{"compound": "(Sr, Nb) co-doped monoclinic ZrO2 (P21/c) with 3.12% Sr and 6.25% Nb on the cation sites", "system": "stress-free, one quasi-random Zr29Nb2SrO64 cell", "method": "r²SCAN+rVV10", "effective coordination number of Nb": 6.6, "mean bond length of Nb [Å]": 2.048, "effective coordination number of Zr": 6.7, "mean bond length of Zr [Å]": 2.142, "effective coordination number of Sr": 6.8, "mean bond length of Sr [Å]": 2.377}